Computed values

Compound  Case  Functional  Remark  Result
Si(110), with one H on each top Si atom  reaction Si-H* + BCl3 → Si-BCl2* + HCl, 1.25 nm² cell  ωB97M-V//r2SCAN+rVV10  not checked against measurements  reaction energy (from the separated reactants to the adsorbed products) 0.65 eV; reaction energy (from the separated reactants to the separated products) 0.81 eV; desorption energy of the gaseous product 0.16 eV
Al(C2H5)2Cl(ads) → Al(C2H5)Cl(ads) + C2H5(ads) on mixed-terminated (Al/Ir) IrAl(110)  -  RPBE//rev-vdW-DF2  this method puts whole depositions too far uphill  reaction energy (each species adsorbed separately) -0.42 eV